{"formula": "In5BP6", "sg": "C2/m", "case": "at 5 GPa", "xc": "PBEsol", "maximum first-shell bond length around indium [angstrom]": 2.759, "volumetric strain [%]": -5.976}
{"formula": "AgAl2S4", "sg": "P-42m", "case": "+0.5% biaxial strain in the (001) plane", "xc": "PET-OMat-S (machine-learned potential)", "E(ε) − E(0) [meV/atom]": 0.254, "average in-plane normal stress (+ tensile, − compressive) [GPa]": 0.361}